Calculated properties

compound & symmetry & functional & result \\
\hline
ScAl$_{3}$N$_{4}$ & No. 6 & r2SCAN & volume per atom 11.3 Å3/atom \\
HfAu & No. 129 & r2SCAN & average DOS within approximately ±0.2 eV of the Fermi level 0.459 states/eV per atom; mean magnitude of the group velocity on the Fermi surface 5.289 10⁵ m/s \\